{"compound": "single Ru adatom on a coherently strained Zn bilayer on a substrate of Cu(100)", "method": "DFT-PBEsol", "remark": "not checked against measurements; a lower site may have been missed; the adatom is metastable, as it's lower once it enters or rearranges the surface; it may sink or react before it hops; the adatom is partly embedded, or the surface buckles under it; the added element's arrangement is assumed", "exchange diffusion barrier with a surface atom [eV]": 0.091}